At the rev-vdW-DF2 level, the reaction Zr(N(CH3)2)* + H* → Zr* + HN(CH3)2* on Al-terminated D023-ZrAl3(110) shows a Zr-N separation at the saddle point for the dissociating bond of 2.52 Å, a TS N···H distance (bond formation) of 1.27 Å, an imaginary frequency of the transition state (magnitude, rigid slab) of 1124 cm-1, a net Bader charge of the adsorbate at the transition state of 0.11 e and a zero-point energy correction to the forward activation energy of 0.01 eV.